First-principles data

Crystal	Theory	Remark	Log10 of the high-pressure rate constant in s⁻¹ (200 °C)	Log10 of the high-pressure rate constant in s⁻¹ (300 °C)	Log10 of the high-pressure rate constant in s⁻¹ (400 °C)
gas-phase reaction WO2(OiPr)2 → WO2(OH)(OiPr) + propene	transition-state theory on CCSD(T)//PBE0-D3(BJ)	not checked against measurements	-10.3	-6.0	-3.0